First-principles data

## hafnium platinum selenide HfPtSe₄ (P2/m)
MACE-MPA-0+D3(BJ) (machine-learned potential) results
wavenumber of the lowest-lying optical phonon at the Brillouin zone centre (negative if imaginary): -57.36 cm⁻¹